First-principles data

Calculations on Li3Fe2O5 (P-1) with r2SCAN+U yield a largest site-resolved magnetic moment of 3.87 μ_B, a volume magnetization μ_0M of 0.00 T and a magnetic energy difference ΔE = E_other − E_FM (lowest-energy other order) of -109 meV per magnetic atom.
With DFT (r2SCAN), we obtain for ScMgNi5 (P-3m1) (remark: the magnetic order is undecided) a largest site-resolved magnetic moment of 0.50 μ_B, a volume magnetization μ_0M of 0.16 T, an absolute value of the spin polarization at E_F of 33 % and a magnetic energy difference ΔE = E_other − E_FM (lowest-energy other order) of 0.0 meV per magnetic atom.
Calculations on Fe2AlSn (P6/mmm) with DFT (r2SCAN) (remark: the magnetic order is undecided) yield a largest site-resolved magnetic moment of 2.41 μ_B, a volume magnetization μ_0M of 0.37 T, an absolute value of the spin polarization at E_F of 30 % and a magnetic energy difference ΔE = E_other − E_FM (lowest-energy other order) of -18 meV per magnetic atom.
Calculations on BaY3Si2 (P-1) with DFT (r2SCAN) yield a largest site-resolved magnetic moment of 0.32 μ_B, a volume magnetization μ_0M of 0.01 T, an absolute value of the spin polarization at E_F of 4 % and a magnetic energy difference ΔE = E_other − E_FM (lowest-energy other order) of -11 meV per magnetic atom.